Compound & Symmetry & Theory & Calculated lowest direct bandgap [eV] \\
\hline
Rb$_{2}$SnO$_{2}$ (rubidium tin oxide) & No. 2 & HSE06 hybrid DFT & 2.26 \\